DFT results

PBEsol run on Cu diffusion along the Σ5 (001) twist grain boundary in fcc Al (remark: the same calculation in r2SCAN missed its lab check) finished: energy of the segregated solute minus that at its most stable site in bulk Al = -0.28 eV
r2SCAN run on alpha-tin(II) oxide, pair made of a Na-for-Sn substitution and a F-for-O substitution, charge 0, atom: F with 1 Na at 2.22 Å, 3 Sn at 2.33 to 2.39 Å and 4 O at 2.62 to 2.77 Å, part of the defect finished: QTAIM atomic charge of F in the ground state = -0.84 e
r2SCAN+rVV10 run on pristine Ir(111), band of the C-H stretch of CH bonded to two C and Ir (the higher in wavenumber of 2 such; 4 modes per cell) at the reacting site after the step RuCp2 → Ru(C5H5)* + C5H5*, 1.0 nm² surface cell (remark: not checked against measurements; the product may have lower forms) finished: out-of-plane IR intensity per cell = 1.8 km/mol
r2SCAN run on substitutional Ni on the Ir site at the Σ3 (112)[1-10] symmetric tilt grain boundary of CsCl-type IrAl, solute at the most compressed Ir site of the GB, 1 atom per 0.88 nm² (remark: not checked against measurements) finished: solute segregation energy, referenced to a substitutional site in bulk IrAl (negative values favour segregation) = 0.03 eV
r2SCAN run on diamond-cubic germanium, pair made of a C substitutional and a Bi substitutional, at the measured lattice, charge -1, atom: Bi with 3 Ge at 2.71 to 2.73 Å and 1 C at 2.72 Å, part of the defect finished: QTAIM atomic charge of Bi in the ground state = 0.32 e
ωB97M-V/SMD//B3LYP-D4 with 12 explicit outer waters run on neutral complex [Pt(SO4)(OH)2(H2O)3] in water, octahedral, singlet, ligand bound by 1 sulfuryl O; ligand, in any protonation state: sulfate finished: total charge on the outer waters from IAO population analysis = 0.25 e
r2SCAN run on amorphous Ga-Zn oxide (Ga:Zn = 5:1), O atom (bonded to 2 Ga and 1 Zn; 3.01 Å from the defect) at an O vacancy holding one H (charge +1; as H on metal; the missing O was bonded to 3 Ga; nearest metals Ga at 1.7 Å, Ga at 2.3 Å, Ga at 2.5 Å, Ga at 2.9 Å and Ga at 3.3 Å) (remark: such values missed their lab check; a learned potential made the glass) finished: ¹⁷O C_Q = 5.46 MHz, asymmetry parameter of the nuclear quadrupole interaction = 0.33
RPBE//rev-vdW-DF2 run on the reaction Ru(PhEt)(chd)* → Ru(PhEt)* + chd* on Ru(10-15) precovered with 11.8 H per nm², 1.69 nm² cell, PhEt: ethylbenzene, chd: 1,3-cyclohexadiene (remark: an adsorbate's ring lies on the surface, and has nearly left its metal; the barrier may be far too high, as the top wasn't joined to the reactant; no saddle, as the path falls straight to the products) finished: E_max(proposed path) − E(adsorbed reactant) = 0.64 eV
r2SCAN run on As–As bonded As dangling bond with two further Ga back-bonds, close to the Al2O3-on-As-terminated GaAs(001) interface, 1.6 Å into the GaAs from interface 2, the lower As-terminated (001) face of GaAs against Al2O3, total charge 0, reaction: As-H + H2O → As-OH + H2 (remark: one path at one site in one model; an end point may not be fully relaxed; not checked against measurements) finished: energy of the reaction end point, taking the isolated charge-neutral passivated site plus H2O(g) as zero = -0.15 eV
r2SCAN run on non-polar orthorhombic (Pbcn) HfO2 with Y on 6.25% of the cation sites and compensating vacancies on 1.56% of the O sites, with the dopants filling adjacent cation planes in turn, normal to the polar phase's c axis, stress-free, Hf30Y2O63 cell (remark: not checked against measurements) finished: relative energy with respect to the ferroelectric Pca2_1 phase = 39.4 meV per formula unit
LAK with a full core hole on r2SCAN geometries run on non-crystalline In-Zn oxide of metal composition In:Zn = 1:2, O atom (neighbours Zn at 1.94 Å (which has 4 O), Zn at 1.97 Å (3 O), Zn at 2.07 Å (4 O), Zn at 2.17 Å (5 O); 2.73 Å from the defect) at an O vacancy (charge +2; the missing O was bonded to 1 In and 3 Zn; nearest metals Zn at 2.0 Å, Zn at 2.2 Å, In at 2.4 Å, Zn at 2.7 Å and Zn at 3.3 Å) (remark: such values missed their lab check; a learned potential made the glass; includes a lasting rearrangement of the glass) finished: defect-induced shift of the same atom's O K-edge onset = -0.37 eV, change in oxygen K-edge X-ray absorption centroid energy from that of the same atom without the defect = 0.09 eV
rev-vdW-DF2 run on reaction 2 Ru(Me-amd)2(CO)2(g) + 6 SiH3Cl(g) → Ru2Si3(s) + 4 CH3NCCH2(g) + 3 SiCl2(g) + 4 HCN(g) + 4 CO(g) + 15 H2(g), Me-amd: N,N'-dimethylacetamidinate (remark: this method missed its lab check, putting depositions too far uphill) finished: ZPE-uncorrected reaction energy (electronic energies only) = 18.32 eV, reaction Gibbs energy at 200 °C with all gaseous species at partial pressures of 1 bar = 1.34 eV, reaction Gibbs energy at 300 °C with all gaseous species at partial pressures of 1 bar = -1.64 eV, reaction Gibbs energy at 400 °C with all gaseous species at partial pressures of 1 bar = -4.65 eV
r2SCAN run on O vacancy with added N near the amorphous SiO2/amorphous InGaZnO4 interface, distance from interface 2 into the amorphous InGaZnO4: 6.3 Å (remark: one site in one model; the glass itself may hold the carrier; includes a wider rearrangement of the stack; an unsure charge correction; its depth differs with its charge; the same calculation in HSE06 missed its lab check) finished: +5/+4 CTL referenced to the VBM of amorphous InGaZnO4 = 0.66 eV, +4/+3 CTL referenced to the VBM of amorphous InGaZnO4 = 0.81 eV
HSE06 ΔSCF on r2SCAN geometries run on monoclinic hafnium(IV) oxide in P21/c, pair made of a Nb-for-Hf substitution and a Mg-for-Hf substitution, charge -1, atom: Mg with 7 O at 2.05 to 2.44 Å, part of the defect (remark: such values missed their lab check, which had only other elements; the frozen core may make Mg's shifts 10 to 20% too large) finished: Mg 2p BE shift referenced to the magnesium-on-hafnium defect with charge -2 = 0.39 eV
rev-vdW-DF2 run on Ru(cyclo[CH2CHCHCHCHCH])(C6H6) adsorbed on Al/Ru-terminated RuAl(110) (remark: an adsorbate's ring lies on the surface, and has nearly left its metal) finished: net charge of the adsorbed species by Bader analysis = -1.68 e, ΔΦ upon adsorption (1 adsorbate per 1.77 nm²) = -0.86 eV, maximum harmonic vibrational wavenumber of the adsorbate = 3086 cm-1
ωB97M-V//r2SCAN+rVV10 run on 5-coordinated surface site of GaF3 (01-12), ligand transfer F* + GeCl4 → Cl* + GeFCl3, which hands Cl to a top Ga atom (originally bonded to 5 F), 2.01 nm² supercell (remark: r2SCAN+rVV10 missed its lab check on barriers) finished: E(TS) − E(adsorbed state) = 0.21 eV, energy of the transition state relative to the isolated reactants = -0.54 eV, ETS − E_products(ads) = 0.27 eV